Compound & Space group & Case & Functional & Remark & Result & measured \\
\hline
ordered In$_{0.5}$Al$_{0.5}$N & P3m1, no. 156 & - & PET-OMAD-S (machine-learned potential) & - & Tr(κ$_{L}$)/3 at 300 K 78.36 W m⁻¹ K⁻¹; phonon thermal conductivity κ$_{ph}$ in the plane normal to c at 300 K 87.02 W m⁻¹ K⁻¹; κ$_{L}$,c(300 K) 61.02 W m⁻¹ K⁻¹; Tr(κ$_{L}$)/3 at 300 K with zero isotopic mass variance 79.26 W m⁻¹ K⁻¹ & - \\
InAl$_{2}$P$_{3}$ & Imm2, no. 44 & at 4 GPa & PET-OMAD-S (machine-learned potential) & - & Tr(κ$_{L}$)/3 at 300 K 25.29 W m⁻¹ K⁻¹; Tr(κ$_{L}$)/3 at 300 K with zero isotopic mass variance 25.33 W m⁻¹ K⁻¹ & - \\
CoSb3 & Im-3 & - & PET-MAD-S 1.6 (machine-learned potential) & - & Tr(κ$_{L}$)/3 at 300 K 11.78 W m⁻¹ K⁻¹; Tr(κ$_{L}$)/3 at 300 K with zero isotopic mass variance 11.89 W m⁻¹ K⁻¹ & thermal conductivity = 10.5 W/(m K) (skutterudite, lattice part) \\
Al4AsSb3 & Amm2 & at 3 GPa & PET-OMat-S (machine-learned potential) & - & Tr(κ$_{L}$)/3 at 300 K 26.29 W m⁻¹ K⁻¹; Tr(κ$_{L}$)/3 at 300 K with zero isotopic mass variance 26.75 W m⁻¹ K⁻¹ & - \\
ordered CdSe$_{0.5}$S$_{0.5}$ & P-4m2, no. 115 & superlattice with a 1 + 1 repeat & GGA-PBEsol & doubtful & Tr(κ$_{L}$)/3 at 300 K 9.735 W m⁻¹ K⁻¹; Tr(κ$_{L}$)/3 at 300 K with zero isotopic mass variance 10.05 W m⁻¹ K⁻¹ & - \\
InGa$_{3}$Al$_{2}$As$_{6}$ & P3m1, no. 156 & - & PET-OMat-S (machine-learned potential) & - & Tr(κ$_{L}$)/3 at 300 K 16.02 W m⁻¹ K⁻¹; phonon thermal conductivity κ$_{ph}$ in the plane normal to c at 300 K 18.70 W m⁻¹ K⁻¹; κ$_{L}$,c(300 K) 10.67 W m⁻¹ K⁻¹; Tr(κ$_{L}$)/3 at 300 K with zero isotopic mass variance 16.18 W m⁻¹ K⁻¹ & - \\
Cd$_{3}$STe$_{2}$ & P3m1, no. 156 & - & PET-OMat-S (machine-learned potential) & - & Tr(κ$_{L}$)/3 at 300 K 2.960 W m⁻¹ K⁻¹; phonon thermal conductivity κ$_{ph}$ in the plane normal to c at 300 K 2.974 W m⁻¹ K⁻¹; κ$_{L}$,c(300 K) 2.931 W m⁻¹ K⁻¹; Tr(κ$_{L}$)/3 at 300 K with zero isotopic mass variance 2.990 W m⁻¹ K⁻¹ & - \\
sodium peroxide & P6$_{3}$/mmc, no. 194 & - & r²SCAN & - & Tr(κ$_{L}$)/3 at 300 K 3.805 W m⁻¹ K⁻¹; phonon thermal conductivity κ$_{ph}$ in the plane normal to c at 300 K 4.361 W m⁻¹ K⁻¹; κ$_{L}$,c(300 K) 2.692 W m⁻¹ K⁻¹; Tr(κ$_{L}$)/3 at 300 K with zero isotopic mass variance 3.806 W m⁻¹ K⁻¹ & - \\
B$_{3}$N$_{2}$P & I-4m2, no. 119 & under biaxial strain of -0.75% in the (110) plane & GGA-PBEsol & doubtful & Tr(κ$_{L}$)/3 at 300 K 212.2 W m⁻¹ K⁻¹; phonon thermal conductivity κ$_{ph}$ in the plane normal to c at 300 K 237.0 W m⁻¹ K⁻¹; Tr(κ$_{L}$)/3 at 300 K with zero isotopic mass variance 234.3 W m⁻¹ K⁻¹ & - \\
wurtzite-derived Zn$_{2}$PN$_{3}$ & - & - & PET-MAD-S 1.6+D3(BJ) (machine-learned potential) & - & Tr(κ$_{L}$)/3 at 300 K 33.11 W m⁻¹ K⁻¹; Tr(κ$_{L}$)/3 at 300 K with zero isotopic mass variance 35.52 W m⁻¹ K⁻¹ & - \\
ordered Mg$_{0.4}$Zn$_{0.6}$O & R-3m, no. 166 & - & PET-MAD-S 1.6 (machine-learned potential) & - & Tr(κ$_{L}$)/3 at 300 K 7.703 W m⁻¹ K⁻¹; phonon thermal conductivity κ$_{ph}$ in the plane normal to c at 300 K 8.635 W m⁻¹ K⁻¹; κ$_{L}$,c(300 K) 5.839 W m⁻¹ K⁻¹; Tr(κ$_{L}$)/3 at 300 K with zero isotopic mass variance 7.849 W m⁻¹ K⁻¹ & - \\
GaAl2NP2 & Imm2 & at 3 GPa & PET-OMAD-S+D3(BJ) (machine-learned potential) & - & Tr(κ$_{L}$)/3 at 300 K 31.33 W m⁻¹ K⁻¹; Tr(κ$_{L}$)/3 at 300 K with zero isotopic mass variance 31.95 W m⁻¹ K⁻¹ & - \\